Calculated properties

Within HSE06 on r2SCAN geometries, the ISF lying in the (111) plane of cubic beryllium telluride (BeTe) in F-43m is found to have an electron potential-energy step across the fault, towards the cation face of -0.042 eV.
Within LDA on r2SCAN geometries, the coherent twin boundary on (111) in CdSe in F-43m (a rotation twin) is found to have an electron potential-energy step across the fault, towards the cation face of 0.020 eV.